Calculated properties

Within r2SCAN, Sb substituting for Ca in rock-salt CaO (Fm-3m) (1 in 16) is found to have an a of 4.811 Å, an average bond length at the dopant site (6 nearest neighbors) of 2.417 Å and a volume change per atom of 1.024 %.